A Ga atom (bonded to 4 O; 3.44 Å from the defect) at interstitial H (charge +1; as a hydroxyl; nearest metals Zn at 2.6 Å, Zn at 2.6 Å, Zn at 2.7 Å, In at 2.9 Å and Ga at 3.1 Å) in amorphous InGaZnO4 (cooled at 270 K/ps) was studied in DFT-r2SCAN (remark: not checked against measurements; a learned potential made the glass; without the cell's charged background, about 0.2 eV higher per unit of positive charge; with the core hole its sign may differ), where its Ga 1s binding energy shift without final-state effects, relative to the Ga average in the defect-free film equals -0.23 eV and its initial-state chemical shift of the Ga 1s XPS binding energy from the same atom's defect-free value equals -0.15 eV.
Within r2SCAN+rVV10, the reaction Al-O + H2O → Al-OH + H-O of one molecule with one Al-O bond in a-Al2SiO5 (lowest identified by screening such bonds) (remark: barely checked against measurements; a learned potential made the glass; probably about 0.2 eV too low, to judge by coupled cluster on molecules; the search is unsure in glasses with a metal; a higher saddle may lie on the way) is found to have a reaction barrier measured from the free molecule and the empty glass of -1.19 eV.
Within HSE06 on r2SCAN+rVV10 geometries, a free-standing (001) slab of tetragonal (P42/nmc) HfO2 with 6 cation layers (3.6 × 3.6 × 5.2 Å cell setting, surface peroxide formed by adding 1 O per face per 25 Å² cell) (remark: not checked against measurements; it may have no barrier to the lower form; only metastable) is found to have a surface energy (mean of both faces, relative to the crystal and free O2 at 0 K) of 1.5 J/m², an E_form from bulk monoclinic P21/c and free molecular O2 at 0 K of 554.5 meV per cation, a reaction energy per O added to the bare film as a peroxide from O2 (negative if favourable) of 0.290 eV, a magnitude of the vacuum potential step across the slab of 0.12 eV and an ionisation energy change ΔIE from the bare film (bulk band-edge reference, two-face average) of -0.04 eV.
the surface reaction CH3N(CH3)CHCHN(CH3)CH3* → CH3N(CH2)CHCHN(CH3)CH3* + H* on the Ni-terminated δ-Ni2Si(100) surface (axes b < a < c) was studied in r2SCAN+rVV10//rev-vdW-DF2 (remark: the same calculation in rev-vdW-DF2 missed its lab check), where its reaction barrier measured from the adsorbed reactant equals 0.78 eV and its transition-state level on the energy profile, with the gas-phase reactant as zero equals -1.95 eV.